First-principles data

| Compound | Case | Theory | Remark | ¹⁷O quadrupole coupling C_Q (eQV_zz/h) [MHz] | EFG asymmetry parameter η |
|---|---|---|---|---|---|
| non-crystalline InGaZnO₄ formed by cooling at 3 kelvin per picosecond | O atom (bonded to 1 In, 1 Ga and 1 Zn at 1.89 to 2.16 Å), defect-free, melt-quenched sample 8 | DFT-r2SCAN | such values missed their lab check; a learned potential made the glass; the sign means little, as η is near 1 | 4.06 | 0.95 |